Simulation summary

amorphous SiO2 with 4.1 OH per nm², band of the bend of OH bonded to Si (the highest in wavenumber of 3 such; one mode per cell) at the reacting site before the step O-H* + Hf(NEtMe)4 → O-Hf(NEtMe)3* + HNEtMe, 1.5 nm² cell by DFT-PBEsol (remark: not checked against measurements; one small patch, and a learned potential made the glass) -> IR intensity per cell with the field normal to the surface 21 km/mol